Calculated properties

Crystal  Space group  Functional  Result
YbCl2  Pnnm  HSE  calculated band gap 3.36 eV
NaSbS2  Pc  a calculation of effective masses (r2SCAN on HSE06's structure, without spin-orbit coupling)  mean hole mass 0.86 mₑ; density-of-states mass of the electrons 0.88 mₑ; electron mass in the lightest direction 0.22 mₑ; electron mass in the heaviest direction 2.08 mₑ; electrons' distance to the next band at their edge 0.19 eV; density-of-states mass of the holes 1.21 mₑ